DFT results

Crystal  Symmetry  Case  Method  Remark  Result
trigonal Ga2AuPt  P-3m1, #164  -  r²SCAN+SOC  -  density of states within about 0.4 eV of the Fermi energy 0.339 states/eV per atom
Si6C5Ge  Pm  B substituting for C (site 3 of 5), 1 in 10  SG4  -  density of states within about 0.4 eV of the Fermi energy 0.059 states/eV per atom
tetragonal Pt12WMg3  P4/mmm, #123  Ca dopant on a Mg site (Ca_Mg) (site 1 of 2), 1 of 6 replaced  r²SCAN+rVV10  -  density of states within about 0.4 eV of the Fermi energy 0.635 states/eV per atom
hexagonal Bi3Au3Ba  P6_3/m, #176  neutral Bi vacancy defect (Vac_Bi), 28 atoms per supercell  r²SCAN+D3(BJ)-ATM  -  density of states within about 0.4 eV of the Fermi energy 0.364 states/eV per atom
rhombohedral YLaGeSe  R3m, #160  -  HSEsol  doubtful: the average over energy may be far from the value at the Fermi level itself, and can even change the other way  density of states within about 0.4 eV of the Fermi energy 0.193 states/eV per atom
Ti2Ni-type RhHf2  -  neutral Rh vacancy defect (Vac_Rh), 24 atoms per supercell  DFT (PBEsol)  -  density of states within about 0.4 eV of the Fermi energy 0.961 states/eV per atom
tetragonal PtCo8  I4/mmm, #139  neutral Co vacancy defect (Vac_Co) (next to 10 Co and 2 Pt), 27 atoms per supercell  DFT (PBEsol)  -  density of states within about 0.4 eV of the Fermi energy 1.108 states/eV per atom; electron spin polarization in an energy window around E_F -59.50 %; total magnetization of the cell 39.93 Bohr magnetons; highest spin moment of any atom 1.834 Bohr magnetons
tetragonal Ni6FeMn  P4/mmm, #123  Co dopant on a Ni site (Co_Ni) (next to 2 Fe, 2 Mn and 8 Ni), 1 of 24 replaced  DFT (PBEsol)  -  density of states within about 0.4 eV of the Fermi energy 0.896 states/eV per atom; electron spin polarization in an energy window around E_F -13.20 %; total magnetization of the cell 39.48 Bohr magnetons; highest spin moment of any atom 3.192 Bohr magnetons
monoclinic Zn5CuHf6  C2/m, #12  Ga dopant on a Zn site (Ga_Zn) (site 1 of 3), 1 of 10 replaced  r²SCAN+SOC  -  density of states within about 0.4 eV of the Fermi energy 0.534 states/eV per atom
hexagonal Pb3Ca5  P6_3/mcm, #193  -  DFT (r2SCAN)  -  density of states within about 0.4 eV of the Fermi energy 0.607 states/eV per atom
Sc6ZnBi2  P-62m  neutral H interstitial, 27-atom cell  DFT (LDA)  -  density of states within about 0.4 eV of the Fermi energy 1.288 states/eV per atom
orthorhombic RhTaSi  Pnma, #62  -  rev-vdW-DF2  doubtful: the average over energy may be far from the value at the Fermi level itself, and can even change the other way  density of states within about 0.4 eV of the Fermi energy 0.337 states/eV per atom
TaCrN  P31m  -  DFT (r2SCAN)  -  density of states within about 0.4 eV of the Fermi energy 0.656 states/eV per atom
trigonal Al2Cu3Ni  P3m1, #156  -  v2-sregTM  doubtful: a missing or small moment may come from starting with too little spin, or none  density of states within about 0.4 eV of the Fermi energy 0.519 states/eV per atom
tetragonal Al4Ni3Pt  I4/mmm, #139  neutral Al antisite on the Pt site (Al_Pt), 32 atoms per supercell  hybrid DFT (HSE06)  -  density of states within about 0.4 eV of the Fermi energy 0.260 states/eV per atom
tetragonal Pd3CoLa2Ge4  P4mm, #99  -  DFT (LDA)  -  density of states within about 0.4 eV of the Fermi energy 0.669 states/eV per atom